Computed values

Q: What does r2SCAN+SOC give for substitutional Sb on the Pt site (Sb_{Pt}) (next to 2 Cu and 10 Pt) in Pt7Cu (space group Fm-3m, #225) (substitution level 1/28) (remark: doubtful: it includes the strain energy of another functional's geometry)?
A: The substitution energy is -0.40 eV.

Task: estimate the OFR2 result for substitutional B on the C site (B_{C}) (site 1 of 2) in NaLaC2O6 (space group Pmc2_1, #26) (substitution level 1/8) (remark: doubtful).
Answer: net spin moment of the cell 1 μB

Task: estimate the DFT (r2SCAN) result for substitutional Zn on the Al site (Zn_{Al}) in ordered In0.25Ga0.5Al0.25P (space group I-4, #82) (substitution level 1/5).
Answer: substitution energy 1.56 eV

Q: What does hybrid DFT (HSE06) give for a neutral In antisite on the Ti site (In_{Ti}) in Ti2Pt2InSb (space group I-42d, #122) (calculated in a cell of 24 atoms)?
A: The calculated widest gap near the Fermi level is 1.084 eV and the calculated gap between filled and empty levels is 0.000 eV.